We ran HSE06 hybrid DFT on AlB2N3 [P3m1, trigonal] (under 4.5 GPa pressure) and found that its calculated band gap is 4.5 eV.